SnAs [Pbam, no. 55] by r²SCAN+rVV10 -> mass density 5.20 g/cm3, formation energy with respect to competing phases 43 meV per atom, crystal binding energy relative to isolated atoms 3.31 eV atom⁻¹